r2SCAN meta-GGA gives BC3N in P3m1 a density of 2.13 g/cm³, an energy above competing phases of 6 meV/atom, a cohesive energy of 7.31 eV/atom and a states at Fermi level of 0.01 per eV per atom.
diffusion Monte Carlo on cohesion (with LDA's fixed nodes) gives K2ScIO6 in Fm-3m, cubic a cohesive energy by diffusion Monte Carlo of 4.20 eV per atom.
r2SCAN+U predicts that Fe2AlVO6 in P1, triclinic has an energy of formation of -2.29 eV per atom.
r2SCAN+DMFT at 600 K with U = 7 eV and a fixed double counting, paramagnetic predicts that Ni3Pd5Te in Amm2, orthorhombic (u: 7.0, double counting: fixed, bands: r2scan, kelvin: 600) has a paramagnet's gap by DMFT of 0.0 eV, a paramagnet's largest lasting local moment along one axis by DMFT of 0.58 μB and a largest instantaneous local moment along one axis by DMFT of 1.04 μB.
r2SCAN meta-GGA gives MoCoPt2 in P21/m a net moment of 0.00 μB per atom.
r2SCAN+rVV10 gives La3BiS3 in R3c, rhombohedral a volume of 26.3 Å³ per atom.
r2SCAN meta-GGA gives the (11-23) face of NaMn3AlO8 in R-3m, rhombohedral a surface energy of 1.27 J/m².
r2SCAN meta-GGA gives the (112) face of ThCo2 in I41/amd, tetragonal a work function of 3.63 eV.